B/P co-doped amorphous silica (3 B and 2 P per 14 Si, Si28B6P4O75 supercell), reaction Si-O + HCl → Si-Cl + H-O of one molecule with one Si-O bond, for one representative 1.61 Å Si–O bond, attacked Si coordinated by 4 O, leaving O by 2 Si, Si–O–Si angle 150° | r2SCAN+rVV10 (remark: this method missed its lab check on reaction energies; the glass is a bond-switching model) | free energy of reaction (each gas at 1 bar, 25 °C): 1.47 eV | free energy of reaction (each gas at 1 bar, 400 °C): 2.03 eV | free energy of reaction (each gas at 1 bar, 900 °C): 2.75 eV
La2O3 in the amorphous state, reaction La-O + HCl → La-Cl + H-O of one molecule with one La-O bond, for a single typical 2.41 Å bond, target La 6-fold coordinated by O, leaving O 4-fold by La at 95°, 98° and 110° to the bond | r2SCAN+rVV10 (remark: this method missed its lab check on reaction energies; a learned potential made the glass; other bonds change too; the search is unsure in glasses with a metal; the molecule falls apart with no barrier; the attacked bond doesn't fully break) | free energy of reaction (each gas at 1 bar, 25 °C): -1.10 eV | free energy of reaction (each gas at 1 bar, 400 °C): -0.51 eV | free energy of reaction (each gas at 1 bar, 900 °C): 0.25 eV
amorphous CaMgSi2O6, reaction Ca-O + NH3 → Ca-NH2 + H-O of one molecule with one Ca-O bond, at one 2.36 Å bond picked as typical, with the attacked Ca bonded to 6 O, and the leaving O to 1 Si, 1 Mg and 1 Ca at angles of 104° and 129° to the bond | r2SCAN+rVV10 (remark: this method missed its lab check on reaction energies; a learned potential made the glass; other bonds change too; the search is unsure in glasses with a metal; the attacked bond doesn't fully break) | free energy of reaction (each gas at 1 bar, 25 °C): 2.28 eV | free energy of reaction (each gas at 1 bar, 400 °C): 2.93 eV | free energy of reaction (each gas at 1 bar, 900 °C): 3.74 eV